When an O atom (bonded to 1 In and 3 Zn; 2.98 Å from the defect) at an O vacancy (charge 0; the missing O was bonded to 2 Ga and 1 Zn; nearest metals Ga at 1.4 Å, Ga at 1.4 Å, Zn at 2.1 Å, In at 3.1 Å and Zn at 3.2 Å) in amorphous mixed oxide of indium, gallium and zinc in the atomic proportions 1:1:2 is calculated with r²SCAN (remark: not checked against measurements; a learned potential made the glass; with the core hole its sign may differ), the initial-state O 1s binding-energy shift (relative to its element's mean in the defect-free film) is -0.10 eV and the initial-state O 1s binding-energy shift (relative to the same atom without the defect) is -0.20 eV. When the gas-phase DEA reaction AlH2I + e⁻ → AlH2⁻ + I is calculated with CCSD(T)//ωB97X-D3(BJ) (remark: not checked against measurements), the thermochemical threshold energy at 0 K is 2.47 eV. We ran r²SCAN ΔSCF on r²SCAN+rVV10 geometries on a C atom (bonded to 2 H and C, and to O of the surface) of intact adsorbed C2H4 on clean amorphous InGaZnO4 surface (coverage 0.86 per nm²) (remark: not checked against measurements; one small patch, and a learned potential made the glass; a bond of the surface opens) and found that its core-level C 1s binding-energy shift (relative to C bonded to 2 H and C in gaseous C2H4) is 0.76 eV, its initial-state part of the C 1s shift (relative to C bonded to 2 H and C in gaseous C2H4) is 2.00 eV and its final-state (screening) part of the C 1s shift (relative to C bonded to 2 H and C in gaseous C2H4) is -1.24 eV. When the reaction Ge-H* + Hf(NMe2)4 → Ge-Hf(NMe2)3* + HNMe2 (ligand exchange on a hydrogen-ended surface) on Ge(100)-(2×1)-H with singly H-terminated dimer atoms (1.28 nm² cell) is calculated with r²SCAN+rVV10 (remark: not checked against measurements), the activation barrier (from the adsorbed state) is 0.27 eV, the transition-state energy (relative to the separated reactants) is -0.42 eV, the reverse barrier (from the adsorbed products) is 0.47 eV and the overall barrier (largest rise from any state to a later one, desorption included) is 0.40 eV. We ran PBEsol on HSE06 geometries on B on Ga's site next to interstitial N in wurtzite GaN [P63mc] (charge +1, spin 1, about Cs symmetry, nucleus: N with 4 Ga at 1.89 to 1.94 Å, 2.77 Å from the atom with the most spin) and found that its isotropic ¹⁴N hyperfine coupling a is 4.93 MHz, its axial ¹⁴N hyperfine coupling b (A∥ = a + 2b) is 1.40 MHz, its quadrupole coupling eQVzz/h of ¹⁴N is 0.42 MHz and its net spin on the atom (in its Voronoi cell) is 0.054 electrons. We ran ωB97M-V/SMD//B3LYP-D4 on the reaction of the HF2⁻ anion with SiH2(OH)–Ge(GeH3)3 (model compound for SiGe) that cleaves the Si–Ge linkage in water (3 further explicit waters, etchant at 1 mol/L, associative path) (remark: this method missed its lab check) and found that its electronic energy of the reactant complex relative to the separated reactants is -41.9 kJ/mol, its electronic energy of the first transition state relative to the separated reactants (Si-F forms and 2 H transfers) is -11.1 kJ/mol, its electronic energy of the first intermediate relative to the separated reactants (adduct) is -37.8 kJ/mol, its electronic energy of the second intermediate relative to the separated reactants (with the bond broken and a new group on the center) is -57.8 kJ/mol, its electronic energy of the third transition state relative to the separated reactants (H transfer) is -43.7 kJ/mol and its electronic energy of the product complex relative to the separated reactants is -153.3 kJ/mol. We ran r²SCAN on an O atom (bonded to 4 In; 3.39 Å from the defect) at interstitial H (charge -1; as H on metal; nearest metals In at 1.9 Å, In at 2.0 Å, Ga at 2.8 Å, In at 3.0 Å and In at 3.1 Å) in amorphous In-Ga-Zn oxide (In:Ga:Zn = 4:1:1) (remark: not checked against measurements; a learned potential made the glass; usually not the lowest form at this charge; without the cell's charged background, about 0.2 eV higher per unit of positive charge; with the core hole its sign may differ) and found that its initial-state O 1s binding-energy shift (relative to its element's mean in the defect-free film) is -0.20 eV and its initial-state O 1s binding-energy shift (relative to the same atom without the defect) is -0.10 eV. When the reaction Si-N + HF → Si-F + H-N of one molecule with one Si-N bond in silicon-rich amorphous SiN:H containing 13 at.% hydrogen (modeled as Si52N56H16) (at one 1.75 Å bond picked for a low transition state, with the attacked Si bonded to 3 N and 1 Si, and the leaving N to 3 Si at angles of 113° and 116° to the bond, with the molecule beside it, before it reacts) is calculated with r²SCAN+rVV10 (remark: the glass is a bond-switching model), the Bader charge of the attacked Si is 2.29 e, the Bader charge of the leaving N is -2.31 e, the Bader charge of the molecule's F is -0.81 e and the Bader charge of the transferred H is 0.72 e. When a Cl atom (bonded to Hf of the surface; accepting an H bond from N, accepting an H bond from O) of reacted SiMe3Cl (split into C3H9Si (on N) and Cl (on Hf)) on aminated monoclinic HfO2(001) with 3.8 × 10¹⁴ cm⁻² bridging NH2 and 3.8 × 10¹⁴ cm⁻² bridging OH (coverage 0.95 per nm²) is calculated with HSE06 ΔSCF on r²SCAN+rVV10 geometries (remark: not checked against measurements; the surface is metastable, as it has a lower form; other products may be lower), the core-level Cl 2p3/2 binding-energy shift (relative to Cl bonded to Si in gaseous SiMe3Cl) is -3.20 eV. We ran HSE06 ΔSCF on r²SCAN+rVV10 geometries on an N atom (in a molecule with no bond to the surface; bonded to H, N and C) of intact adsorbed benzotriazole on am-SiO2 with a surface OH concentration of 4.1 per nm² (coverage 0.69 per nm²) (remark: not checked against measurements; one small patch, and a learned potential made the glass; the surface is metastable, as it has a lower form) and found that its core-level N 1s binding-energy shift (relative to N bonded to H, C and N in gaseous benzotriazole) is 0.09 eV. We ran r²SCAN+rVV10 on the reaction Al-O + H2S → Al-SH + H-O of one molecule with one Al-O bond in amorphous phase of Al2O3 (at one 1.82 Å bond picked as typical, with the attacked Al bonded to 5 O, and the leaving O to 3 Al at angles of 118° and 132° to the bond, with the molecule beside it, before it reacts) (remark: a learned potential made the glass; other bonds change too) and found that its distance from the attacked Al to the leaving O is 1.90 Å, its distance from the attacked Al to the molecule's S is 2.54 Å, its distance from the molecule's S to the transferred H is 1.34 Å and its distance from the leaving O to the transferred H is 1.84 Å. When the acidic hydrolysis of Si(OSiH3)(NH2)2-NHSiH3 (a SiON cluster model) at the Si-N bond by H3O⁺ in aqueous solution (3 further explicit waters, etchant at 1 mol/L, associative path) is calculated with LC-ωPBE-D3(BJ)/SMD//B3LYP-D4 (remark: this method missed its lab check), the Gibbs energy of the fourth intermediate relative to the separated reactants (adduct, 25 °C) is -36.1 kJ/mol, the Gibbs energy of the fifth transition state relative to the separated reactants (3 H transfers, 25 °C) is -18.8 kJ/mol, the Gibbs energy of the fifth intermediate relative to the separated reactants (adduct, 25 °C) is -78.7 kJ/mol, the Gibbs energy of the sixth transition state relative to the separated reactants (Si-N breaks, 25 °C) is -55.2 kJ/mol and the Gibbs energy of the product complex relative to the separated reactants (25 °C) is -95.8 kJ/mol. When the model's 6 Ti atoms bonded to four N and three O in the electrode in a stack of stack of HfO2 (monoclinic, (010) orientation) between TiN(001) electrodes with its oxygen content raised by 7.5 atoms/nm² is calculated with PBEsol on r²SCAN geometries (remark: atoms' shifts narrowly missed their lab check; one small model of the interface), the mean initial-state Ti 2p binding-energy shift (relative to the mean line inside the electrode) is 1.06 eV, the lowest initial-state Ti 2p binding-energy shift (relative to the mean line inside the electrode) is 0.99 eV and the highest initial-state Ti 2p binding-energy shift (relative to the mean line inside the electrode) is 1.12 eV. We ran optB88-vdW//rev-vdW-DF2 on HCHO on the mixed nickel/silicon-terminated NiSi (111) surface (remark: the same calculation in rev-vdW-DF2 missed its lab check on binding energies) and found that its harmonic free energy of adsorption at 10 Pa (200 °C) is -0.93 eV, its harmonic free energy of adsorption at 10 Pa (300 °C) is -0.66 eV and its harmonic free energy of adsorption at 10 Pa (400 °C) is -0.41 eV. When the gas-phase abstraction Rh(cod)Cp + OH → Rh(cyclo[CH2CH2CHCHCH2CHCHCH])Cp + H2O (cod: 1,5-cyclooctadiene) is calculated with ωB97M-V//ωB97X-D3(BJ) (remark: this method missed its lab check on transition metals' reaction enthalpies), the reaction enthalpy at 298 K is -118.5 kJ/mol, the Gibbs energy of reaction at 100 °C and 1 bar is -124.6 kJ/mol, the Gibbs energy of reaction at 200 °C and 1 bar is -126.4 kJ/mol, the Gibbs energy of reaction at 300 °C and 1 bar is -128.2 kJ/mol and the Gibbs energy of reaction at 400 °C and 1 bar is -130.1 kJ/mol. When Te on Si's site next to a vacancy of Si in diamond cubic Si [Fd-3m] (charge +1, spin 1/2, about Cs symmetry, nucleus: Te with 3 Si at 2.59 to 2.60 Å, part of the defect, 3.74 Å from the atom with the most spin) is calculated with PBEsol on HSE06 geometries, the net spin on the atom (in its Voronoi cell) is 0.012 electrons.